Al2ZrO5 (space group Cmcm) by WC (remark: doubtful: it includes the strain energy of another functional's geometry) => formation energy per atom -3.16 eV/atom
CsNdS2 (space group P6_3/mmc), at 3 GPa by SOGGA (remark: doubtful: the run may have ended in a false, metastable or unconverged electronic or spin state) => V/N 27.4 Å³ per atom